Simulation summary

At the r2SCAN+rVV10 level, AgIn2SbTe2 (I-4m2, no. 119) shows a formation energy relative to the convex hull of 17 meV per atom, a cohesive energy per atom of 2.99 eV atom⁻¹, a D_calc of 5.84 g/cm^3 and a formation energy per atom including spin-orbit coupling of -0.272 eV atom⁻¹.
According to r2SCAN, orthorhombic CaGe2O5 (T/K = 600) has an a-axis lattice thermal conductivity of a single 100 nm grain of 2.8 W/mK, a b-axis lattice thermal conductivity of a single 100 nm grain of 4.6 W/mK and a lattice contribution to the thermal conductivity along c within one grain of size 100 nm of 4.6 W/mK.
According to HSE06, KSmTe2 (R-3m, no. 166) has a ni at 900 K of 1.1e+15 cm⁻³.
At the r2SCAN level, Ba2SnO2Se2 (I4/mmm) shows a vib. free energy (50 K) of 31 meV per atom, a vib. free energy (100 K) of 26 meV per atom, a vib. free energy (200 K) of 6 meV per atom, a vib. free energy (298 K) of -25 meV per atom, a vib. free energy (600 K) of -162 meV per atom and a vib. free energy (1000 K) of -404 meV per atom.
According to r2SCAN with spin–orbit coupling, BaPt4As6 (C2/c) (remark: The undoped crystal's own electrons and holes change the coefficient by 10 μV/K or more up to 10¹⁸ per cm³ at 600 K and up to 10¹⁹ at 900 K, and the second set's often at heavier doping and lower temperature too. Those values, of which some even have their sign reversed, hang on the gap, and on giving electrons and holes the same relaxation time. r2SCAN usually makes a gap too narrow. HSE06 gives these bands a gap of 0.64 eV) has a σ/τ at zero doping and T = 300 K of 0.00041 ×10¹⁸ per Ω m s, a σ/τ at zero doping and T = 600 K of 0.089 ×10¹⁸ per Ω m s and a σ/τ at zero doping and T = 900 K of 0.70 ×10¹⁸ per Ω m s.
According to r2SCAN, Zn2(SeO3)F2 (Pnma, no. 62) has a mean Zn on-site force constant of 146 N/m, a mean Se on-site force constant of 545 N/m, a mean O on-site force constant of 237 N/m and a mean F on-site force constant of 96 N/m.
According to HSE06, the Mn 2p3/2 core level of K2BaMnV2O8 (P-3m1, no. 164) has a VBM-referenced binding energy (BE) of 637.67 eV.
At the r2SCAN+U level, MgFeV(P2O7)2 (P1, no. 1) (T/K = 600) shows a median mean free path Λ of thermal energy carriers of 13 nm, a thermal-conductivity-weighted median phonon group velocity of 3.5 km/s and a median lifetime of heat-carrying phonons of 3.0 ps.